| Compound | Symmetry | Case | Functional | Remark | Highest phonon wavenumber at q = 0 (without LO–TO splitting) [1/cm] |
|---|---|---|---|---|---|
| MgYAu$_4$ | No. 216 | - | BEEF-vdW | without LO-TO splitting | 200 |
| Cs$_3$TlF$_4$ | No. 160 | - | PET-MAD-S 1.6 (machine-learned potential) | without LO-TO splitting | 226 |
| Ti$_2$VSi$_3$ | No. 38 | (100) biaxial strain, ε = +1.6% | r2SCAN meta-GGA | without LO-TO splitting | 410 |
| chalcopyrite copper aluminum diselenide | - | +1.5% strain applied along the [110] axis | PET-OMat-S (machine-learned potential) | without LO-TO splitting | 346 |